Simulation summary

Compound & Space group & Functional & Plasma frequency ω_p [eV] & Root mean square (RMS) electron velocity on the Fermi surface [×10⁵ m/s] & Figure of merit ρ_0λ [×10⁻¹⁶ Ω m²] & Plasma frequency along the direction where it is lowest [eV] & max. plasma freq. [eV] & Resistivity × MFP along the best axis [×10⁻¹⁶ Ω m²] \\
\hline
tetragonal ordered La3In0.75Ga0.25 & P4/mmm & r²SCAN & 3.24 & 3.15 & 16.5 & 3.12 & 3.30 & 15.6 \\
tetragonal La2Ni4CuAs3 & P-4m2 & r²SCAN & 3.16 & 3.70 & 19.4 & 1.77 & 3.66 & 14.5 \\
tetragonal Sc5Mg2Pd2Pt & P4/mbm & r²SCAN & 2.68 & 2.89 & 21.6 & 2.42 & 3.14 & 19.2 \\
Y2MgAg5 & I4/mmm & r²SCAN & 4.57 & 6.04 & 15.4 & 4.04 & 4.82 & 14.2 \\
orthorhombic CaTi3Bi4 & Fmmm & r²SCAN & 2.41 & 4.03 & 34.5 & 0.56 & 2.96 & 23.3 \\
hexagonal Pd2TiIn & P63/mmc & r²SCAN & 3.41 & 5.09 & 22.7 & 2.48 & 4.76 & 11.8 \\
LaCrMnC2 & I-4m2 & r²SCAN & 2.94 & 3.48 & 20.9 & 1.64 & 3.41 & 15.8 \\
tetragonal Sc2MgRh5B2 & P4/mbm & r²SCAN & 3.25 & 3.64 & 18.3 & 3.00 & 3.70 & 13.0 \\
hexagonal YPt6B2 & P6/mmm & r²SCAN & 5.50 & 8.09 & 13.8 & 5.30 & 5.87 & 11.4 \\
SrIrSi & Cmce & r²SCAN & 3.13 & 5.83 & 30.3 & 0.85 & 3.96 & 19.3 \\
trigonal Ba3CaPt2O9 & P-3m1 & r²SCAN & 1.33 & 1.37 & 40.4 & 1.25 & 1.48 & 31.3 \\
PdS & P42/mmc & r²SCAN & 0.42 & 1.48 & 481 & 0.40 & 0.44 & 418 \\